Calculated properties

amorphous SiO2 with 4.1 OH per nm², reaction O-[C5H13O2Si]* + Hf(OtBu)4 → O-Hf(OtBu)3* + [C5H13O2Si]OtBu (Hf(OtBu)4 = tetrakis(tert-butoxo)hafnium) at a full inhibitor layer of trimethoxy(propyl)silane (bound by Si(nPr)(OMe)3 + H* → SiC5H13O2* + CH4O; 2.8 per nm²), 1.45 nm² cell, gas at 10 Pa by transition-state theory on optB88-vdW//r²SCAN+rVV10 (remark: not checked against measurements; from a constrained structure, not a true saddle; one patch of a glass that a learned potential made; the final products' energy is unknown; the slab has a lower form; with estimated vibrations) → log10 of the net rate per site in s⁻¹, ignoring competing reactions (150 °C) -58.9, log10 of the net rate per site in s⁻¹, ignoring competing reactions (250 °C) -49.2, log10 of the net rate per site in s⁻¹, ignoring competing reactions (350 °C) -42.6
famatinite-type Cu₃AsSe₄, r2SCAN structure by r²SCAN + Boltzmann transport with a constant mean free path (remark: this method missed its lab check) → apparent carrier density from the size of the mean Hall coefficient at 295 K 0.698 ×10²² cm⁻³, Hall mobility at 295 K per nm of mean free path 1.82 cm²/(V s)
elementary step ScHI₂* → ScI₂* + H* at the Al/Sc-terminated (111) surface of Al₃Sc by RPBE//rev-vdW-DF2 → activation barrier from the adsorbed reactant 0.13 eV
amorphous In-Ga-Zn oxide (In:Ga:Zn = 4:1:1), In atom (neighbours O at 2.07, 2.11, 2.16 and 2.21 Å; H at 1.80 Å; nearest metal Ga at 3.03 Å; 1.6 Å from the defect) at an O vacancy holding two H (charge +2; as one H on metal and a hydroxyl; the missing O was bonded to 2 In, 1 Ga and 1 Zn; nearest metals In at 1.6 Å, Ga at 2.4 Å, In at 2.5 Å, Zn at 2.8 Å and In at 3.7 Å) by DFT (r2SCAN) (remark: not checked against measurements; a learned potential made the glass; without the cell's charged background, about 0.2 eV higher per unit of positive charge; with the core hole its sign may differ) → initial-state In 1s binding-energy shift (relative to its element's mean in the defect-free film) 0.24 eV, initial-state In 1s binding-energy shift (relative to the same atom without the defect) 0.65 eV
InAs, F interstitial defect (Fᵢ), charge -1, no free-carrier scattering, 1e20 defects/cm³ by r²SCAN + T-matrix and Boltzmann transport (remark: this method missed its lab check on dopants that give free carriers; the defect's scattering is probably a little low; the host's gap nearly or wholly closes in this functional) → mean phonon-defect scattering rate from the force-constant change alone (0.5 THz) 0.070 ns⁻¹, mean phonon-defect scattering rate from the force-constant change alone (1 THz) 2.5 ns⁻¹, mean phonon-defect scattering rate from the force-constant change alone (1.5 THz) 48 ns⁻¹, mean phonon-defect scattering rate from the force-constant change alone (2 THz) 25 ns⁻¹
the gas-phase reaction YCp2Me → YCp2 + Me by CCSD(T)//PBE0-D3(BJ) (remark: not checked against measurements; the program warned about an electronic state) → bond dissociation enthalpy at 298 K 288.3 kJ/mol
thermal ALD of Mo on Mo(321) from MoF6, then N2H4, doses: 10 Pa for 2 s then 100 Pa for 10 s, with 5 s purges by a mean-field microkinetic model on rev-vdW-DF2 (worse than guessing on published processes) (remark: this model missed its lab check; every site acts as a step edge in the model; whether it grows is reversed if a metal atom can join or leave the film with one halogen; saturation is unsure, as dense layers rebuild the surface; no growth of Mo; that may be false, as this functional puts deposition too far uphill) → net Mo growth per cycle (300 °C) -0.034 atoms/nm²
Si-terminated NiSi₂(111) surface with one Si atom at 4.6 Å depth replaced by Zr by rev-vdW-DF2 (remark: this method missed its lab check on pure metals) → substitution energy (Zr taken from solid Zr, Si returned to solid Si) 0.10 eV
the reaction Al(CH3)ClI* → Al(CH3)I* + Cl* on Al-terminated γ-TiAl(110) by r²SCAN+rVV10//rev-vdW-DF2 (remark: this method puts whole depositions too far uphill; the slab's lower magnetic state isn't used) → reaction energy (each species adsorbed separately) 0.19 eV
structurally amorphous Ti₃Al, melt-quenched, atoms at rest by r²SCAN + Kubo-Greenwood on PBEsol geometries (remark: this method missed its lab check on glasses; a learned potential made the glass) → residual resistivity 182 μΩ cm
aqueous conversion of [TiF(H2O)5]²⁺ (octahedral, doublet) to [TiF(H2O)6]²⁺ (pentagonal bipyramidal, doublet), balanced by liquid water by ωB97M-V/SMD//B3LYP-D4 with no outer waters (remark: not checked against measurements) → standard Gibbs energy change at 25 °C 28.7 kJ/mol
metal–ligand bond cleavage on Ru(101̄1) (Ru(cyclo[C(CHCH₃)CHCHCHCHCH])(chd)* → Ru(chd)* + cyclo[C(CHCH₃)CHCHCHCHCH]*), chd: 1,3-cyclohexadiene by optB88-vdW//rev-vdW-DF2 (remark: the same calculation in rev-vdW-DF2 missed its lab check; no saddle, and the path may rise further) → energy of the proposed path's top above the adsorbed reactant 0.39 eV
amorphous In-Ga-Zn oxide (In:Ga:Zn = 1:3:2), H atom (neighbours Zn at 1.69 Å (which has 3 O), In at 2.03 Å (5 O); nearest O at 2.42 and 2.56 Å) at an O vacancy holding two H (charge 0; as two H on metals; the missing O was bonded to 1 In, 1 Ga and 2 Zn; nearest metals Zn at 1.7 Å, Ga at 1.9 Å, Zn at 2.3 Å, In at 2.4 Å and Zn at 3.5 Å) by DFT (r2SCAN) (remark: such values missed their lab check, which had only other elements; a learned potential made the glass) → quadrupole coupling C_Q of ²H 0.056 MHz, field-gradient asymmetry η 0.02
tetragonal polymorph of ZrO₂ (P42/nmc) with 12.5% of its cation sites taken by La and 12.5% by Ta, stress-free, one quasi-random Zr24La4Ta4O64 cell by r²SCAN+rVV10 → effective coordination number of O 3.0, mean bond length of O 2.139 Å
cubic diamond (C), substitutional F dopant (F_{C}), charge -2, spin 1/2, about Cs symmetry, nucleus: C with 4 C at 1.52 to 1.55 Å, 2.31 Å from the atom with the most spin by DD-PBE0 on HSE06 geometries → isotropic ¹³C hyperfine coupling a 46.0 MHz, axial ¹³C hyperfine coupling b (A∥ = a + 2b) 4.13 MHz, net spin on the atom (in its Voronoi cell) 0.037 electrons
GaAs, N interstitial defect (Nᵢ), charge 0, spin 1/2, about C2v symmetry, nucleus: N with 1 As at 1.78 Å and 2 Ga at 1.91 to 1.92 Å, part of the defect, 1.78 Å from the atom with the most spin by DD-PBE0 on HSE06 geometries → isotropic ¹⁴N hyperfine coupling a 2.09 MHz, axial ¹⁴N hyperfine coupling b (A∥ = a + 2b) 3.91 MHz, quadrupole coupling eQVzz/h of ¹⁴N -4.26 MHz, net spin on the atom (in its Voronoi cell) 0.068 electrons
amorphous HfO₂ with 6.7 OH/nm², reaction O-H* + Ru(EtCp)2 → O-Ru(EtCp)* + EtCpH (Ru(EtCp)2 = bis(ethylcyclopentadienyl)ruthenium) at a full inhibitor layer of trimethoxy(propyl)silane (bound by Si(nPr)(OMe)3 + H* → SiC5H13O2* + CH4O; 2.5 per nm²), less one molecule per cell,, 1.19 nm² cell, gas at 10 Pa by transition-state theory on rev-vdW-DF2//r²SCAN+rVV10 (remark: not checked against measurements; a surface atom is drawn up, over an unknown barrier; one patch of a glass that a learned potential made; the separated products may be too high; with estimated vibrations) → Arrhenius activation energy of desorption of the gaseous product (250 °C) 1.24 eV, log10 of the rate constant of desorption of the gaseous product in s⁻¹ (250 °C) 6.8
aqueous-phase deprotonation step [HfCl₂(OH)₂(H₂O)₂] → [HfCl₂(OH)₃(H₂O)]⁻ + H⁺ by PBE0-D3(BJ)/SMD//B3LYP-D4 with 12 explicit outer waters (remark: the same calculation in ωB97M-V/SMD missed its lab check; the method's mean absolute error on like measurements is 2.2 log units) → pKa at 25 °C 3.6
bixbyite In₂O₃ in Ia3̄, pair made of a N dopant on an O site and a F interstitial defect (N_{O}–Fᵢ), charge -1, spin 1/2, about C1 symmetry, nucleus: In with 5 O at 2.11 to 2.24 Å and 1 N at 2.19 Å, 2.19 Å from the atom with the most spin by DD-PBE0 on HSE06 geometries (remark: a lower, rearranged state exists; the isotropic part lacks core polarization) → isotropic ¹¹⁵In hyperfine coupling a -152 MHz, axial ¹¹⁵In hyperfine coupling b (A∥ = a + 2b) -2.38 MHz
IrCp(CO) adsorbed on Al/Ir-terminated IrAl(110) by r²SCAN+rVV10//rev-vdW-DF2 (remark: the same calculation in rev-vdW-DF2 missed its lab check) → formation energy (against Ir(s), CH4(g), H2O(g) and H2(g)) 7.01 eV
perovskite polymorph of LaAlO₃, (110) film at 0% biaxial strain, space group R-3c by r²SCAN+rVV10 (remark: not checked against measurements; its symmetry isn't settled) → strain energy relative to the stress-free cell 0.1 meV per formula unit, mean in-plane stress (positive if tensile) -0.3 GPa
(100)-oriented orthorhombic Hf₀.₅Zr₀.₅O₂ on amorphous SiO₂, Si atom (bonded to 4 O at 1.59 to 1.64 Å; 3.5 Å from the defect's centre; 0.6 Å into the amorphous SiO2 from the interface) at interstitial H (charge +1; 0.4 Å into the orthorhombic Hf0.5Zr0.5O2 from the interface) in a stack by PBEsol ΔSCF on HSE06 geometries (remark: atoms' shifts narrowly missed their lab check; one small model of the interface; the alloy is an ordered stand-in; the frozen core made Si's shifts 12% too large in test molecules) → core-level Si 2p binding-energy shift (relative to the mean line inside the amorphous SiO2 without the defect) -0.46 eV, initial-state part of the Si 2p shift (relative to the mean line inside the amorphous SiO2 without the defect) 0.07 eV, final-state (screening) part of the Si 2p shift (relative to the mean line inside the amorphous SiO2 without the defect) -0.53 eV
bare α-Al2O3(0001), Si atom (bonded to 4 O) of intact adsorbed Si(OEt)4, coverage 0.73 per nm² by r²SCAN ΔSCF on r²SCAN+rVV10 geometries (remark: its lab check passed, but had no case like this) → core-level Si 2p3/2 binding energy (from the vacuum level of the adsorbate-free surface, calibrated to one measured line) 108.36 eV
Si₃N₄ in non-crystalline form, reaction Si-N + HF → Si-F + H-N of one molecule with one Si-N bond, at one 1.78 Å bond picked for a low transition state, with the attacked Si bonded to 4 N, and the leaving N to 3 Si at angles of 116° and 125° to the bond by rev-vdW-DF2 on r²SCAN+rVV10 geometries (remark: the same calculation in r2SCAN+rVV10 missed its lab check on reaction energies; a learned potential made the glass; the attacked bond doesn't fully break) → reaction energy (from the free gas and the empty glass, negative if favourable) -0.19 eV
bare Cu(111), MoCl5 adsorbed on a full inhibitor layer of ethanol (bound by EtOH → C2H5O* + ½ H2; 4.7 per nm²), less one molecule per cell,, 1.48 nm² cell by optB88-vdW//r²SCAN+rVV10 (remark: not checked against measurements; the inhibitors move aside, over an unknown barrier) → molecular adsorption energy (negative if bound) -2.83 eV
single Mn adatom on freestanding graphene with one C vacancy, lattice expanded 4% in both in-plane directions by r²SCAN+rVV10 (remark: this method missed its lab check) → binding energy (at its deepest site, against the free atom, positive if bound) 6.65 eV, energy relative to the free atom (at the transition state for passing through) -5.26 eV, energy relative to bulk Mn (at its deepest site) -3.20 eV, energy relative to bulk Mn (at the transition state for passing through) -1.81 eV, energy relative to an adatom on the pristine sheet (at its deepest site) -5.91 eV, energy relative to an adatom on the pristine sheet (at the transition state for passing through) -4.52 eV
TiCl4 adsorbed on fluorinated wurtzite ZnO(0001), with 5.6 bridging F per nm², coverage 0.92 per nm², intact by ωB97M-V//r²SCAN+rVV10 (remark: not checked against measurements; partly dissociated, with a bond stretched by over 18%; the slab has an unscreened polarization field; a bond of the surface opens) → adsorption energy (negative if bound) -2.47 eV
gallium zinc oxide (amorphous, 1 Ga per 2 Zn), O atom (neighbours Ga at 1.86 Å (which has 4 O), Zn at 1.97 Å (4 O), Zn at 2.01 Å (4 O), Zn at 2.34 Å (4 O); 1.54 Å from the defect) at an O vacancy (charge +2; the missing O was bonded to 2 Ga and 2 Zn; nearest metals Zn at 1.6 Å, Zn at 2.1 Å, Ga at 2.4 Å, Ga at 2.9 Å and Zn at 3.1 Å) by DFT (r2SCAN) (remark: such values missed their lab check; a learned potential made the glass; includes a lasting rearrangement of the glass) → quadrupole coupling C_Q of ¹⁷O 4.23 MHz, field-gradient asymmetry η 0.49
the first transition state in the aqueous cleavage of the Si-N bond of Si(OH)3-NHSiH3 (a cluster model of silicon nitride) by F⁻, 3 further explicit waters, etchant at 1 mol/L, associative path; at this point: Si-F forms by B3LYP-D4/C-PCM → Si-N distance (bond to the leaving group) 1.733 Å, magnitude of the imaginary frequency 126 cm-1, Si-F distance (forming bond) 2.166 Å, angle between the forming bond and the bond to the leaving group 80 degrees
NH-functionalized TiN(111) with all sites of the next N plane taken by NH, RuO4 adsorbed, 0.93 nm² cell by r²SCAN+rVV10 (remark: not checked against measurements; a structure isn't fully relaxed; includes a rearrangement of the surface) → molecular adsorption energy (negative if bound) -2.79 eV
dissociative electron capture by gaseous HfCl(OH) to give Hf(OH)⁻ and atomic chlorine by r²SCAN-D4//ωB97X-D3(BJ) (remark: not checked against measurements; the spin-orbit correction may lower a closed shell slightly too much) → thermochemical threshold energy at 0 K 5.08 eV
Ru-doped Ir(111) (one substitutional dopant, site 2.2 Å below the surface) by BEEF-vdW on rescaled rev-vdW-DF2 geometries (remark: the same calculation in rev-vdW-DF2 missed its lab check on pure metals) → substitution energy (Ru taken from solid Ru, Ir returned to solid Ir) -0.28 eV, segregation energy (from the like site 4.4 Å deep, negative if this site is favored) -0.12 eV